Simulation summary

1. Sr6ZrO8 in Fm-3m, holes: r2SCAN+SOC highest power factor over relaxation time (300 K) 34 ×10¹⁰ W/(m K² s), highest power factor over relaxation time (600 K) 42 ×10¹⁰ W/(m K² s), highest power factor over relaxation time (900 K) 45 ×10¹⁰ W/(m K² s)
2. β-HgS in F-43m, electrons: HSE06+SOC highest power factor over relaxation time (300 K) 0.77 ×10¹⁰ W/(m K² s), highest power factor over relaxation time (600 K) 2.2 ×10¹⁰ W/(m K² s), highest power factor over relaxation time (900 K) 4.3 ×10¹⁰ W/(m K² s)